DFT results

According to VASP (PBEsol, Makov-Payne), the C defect in Al₄₀In₈N₄₈ (+1% strain) has a (+/−) depth of 0.251 eV and a correlation energy U of 0.586 eV.

According to our DFT code (r2SCAN), 4H-SiC:Al ([Al] = 10^19.25 cm⁻³, growth temperature 1870 °C, anion share 1) has a log10 of the holes per cm³ of 18.49, a log10 of the compensating charge per cm³ of 13.2 and a supersaturation of -0.937 eV.

At the VASP (HSE06) level, the 1:1:1 Br/CH₃/P-terminated Si(111) surface (ε = −2%) shows an ionisation potential of 5.08 eV and an electron affinity of 4.13 eV.

According to r2SCAN, CoNi₂Cu₂ (R3̄m) has an energy of formation of 0.02 eV per atom.

According to r2SCAN+rVV10, YSb2O4Cl (P4/mmm) has a density of 5.83 g/cm³, an energy above competing phases of 19 meV/atom and a cohesive energy of 5.11 eV/atom.

According to r2SCAN, ThIrZn (Pnma) has a net moment of 0.00 μB per atom.

At the r2SCAN level, the (112̄1) surface plane of Ni₂Si (P6̄2m) (remark: on the first side of (11−21), nearest to Ni) shows an energy of CH4's fragments side by side in r2SCAN of 0.07 eV.

At the r2SCAN+U level, BeCrO₄ (I4̄) shows a density of 2.34 g/cm³ and an energy above competing phases of 20 meV/atom.

According to band alignment in G0W0 (on r2SCAN's bands), the (0001) surface plane of B₂SeS (P3̄m1) has an ionisation energy by G0W0 of 6.53 eV and an electron affinity by G0W0 at the most stable face of 3.43 eV.

At the r2SCAN level, interstitial H in SrTbAl₄ (R3̄m) (remark: 4f moments left out) shows a binding energy of one added H atom of 0.01 eV, a volume that one added H atom takes up of 3.3 Å³ and a change of the cell's net moment with one H atom added of 0.00 μB.

At the r2SCAN level, Ba₄Pd₁₁Cd₂ (C2/m) shows a net moment of 0.00 μB per atom.

At the r2SCAN level, Cu3PaSe4 (P-43m) shows a density of 6.05 g/cm³, an energy above competing phases of 266 meV/atom and a cohesive energy of 4.02 eV/atom.